Formula & Space group & System & Theory & Remark & Substitution energy [eV] \\
\hline
Al5AsN4 & Cm & silicon dopant on an aluminum site (next to 4 N), 1-in-15 replacement & r²SCAN+SOC & doubtful: it includes the strain energy of another functional's geometry & 1.8 \\
ordered BaIn2.5Ga1.5 & C222 & aluminum dopant on an indium site (site 2 of 4), 1-in-15 replacement & DFT-r2SCAN & - & 0.4 \\
FeNi4Zr & F-43m & copper dopant on a nickel site, 1-in-16 replacement & r²SCAN+rVV10 & - & 0.4 \\
CuO4Se & C2/c & tantalum dopant on a selenium site, 1-in-6 replacement & DFT-PBEsol & - & -5.7 \\
Ag5In3 & Cmmm & platinum dopant on a silver site (site 1 of 3), 1-in-20 replacement & r²SCAN+SOC & doubtful: it includes the strain energy of another functional's geometry & -0.6 \\
CaN2Ti & Pmmn & phosphorus dopant on a nitrogen site (6-fold site), 1-in-16 replacement & DFT-r2SCAN & - & 1.3 \\
ordered SnS1.8Se0.2 & P3m1 & indium dopant on a tin site (site 5 of 5), 1-in-15 replacement & DFT (LDA) & doubtful: it includes the strain energy of another functional's geometry & 0.6 \\
6H-SiC & P63mc & Cd substituting for Si (site 3 of 3), 1 in 24 & DFT (LDA) & doubtful: it includes the strain energy of another functional's geometry & 5.8 \\
ordered TiTa0.5Nb0.5N2 & I4/mmm & carbon dopant on a nitrogen site (next to 1 Nb, 1 Ta and 4 Ti), 1-in-20 replacement & TM & doubtful: it includes the strain energy of another functional's geometry & 1.1 \\
Heusler AlCo2Ta & - & lead dopant on an aluminum site, 1-in-8 replacement & rMS-RPBEl & doubtful: it includes the strain energy of another functional's geometry & 2.8 \\
Cd2Se3Zn & Imm2 & gold dopant on a cadmium site, 1-in-10 replacement & PBEsol+D3 & doubtful: it includes the strain energy of another functional's geometry & 2.4 \\
CdP2 & Pna21 & Pb substituting for P (site 2 of 2), 1 in 16 & DFT (LDA) & doubtful: it includes the strain energy of another functional's geometry & 1.7 \\
ordered Cd0.8Zn0.2S0.8Te0.2 & I-4m2 & arsenic dopant on a sulfur site (next to 4 Cd), 1-in-12 replacement & DFT-r2SCAN & - & 2.2 \\
ordered Ta0.25Nb0.75As0.25P0.75 & Cm & nitrogen dopant on a phosphorus site (site 5 of 6), 1-in-12 replacement & DFT-r2SCAN & - & 1.5 \\
C2SiTi & P3m1 & gallium dopant on a silicon site, 1-in-9 replacement & PET-OMat-S (machine-learned potential) & - & 1.6 \\
Pd4BiSe & C2/m & Pt substituting for Pd (next to 1 Bi, 7 Pd and 3 Se), 1 in 16 & MACE-MPA-0 (machine-learned potential) & - & 0.4 \\